DFT results

Q: What does LAK on r2SCAN geometries give for an O atom (bonded to 2 Ga and 1 Zn; 2.34 Å from the defect) at an O vacancy (charge +2; the missing O was bonded to 4 Zn; nearest metals Zn at 2.1 Å, Zn at 2.4 Å, Zn at 2.5 Å, Zn at 2.9 Å and Ga at 3.0 Å) in amorphous Ga-Zn oxide (Ga:Zn = 1:2) (remark: such values missed their lab check; a learned potential made the glass; includes a lasting rearrangement of the glass)?
A: The ¹⁷O quadrupolar coupling constant C_Q is 2.89 MHz.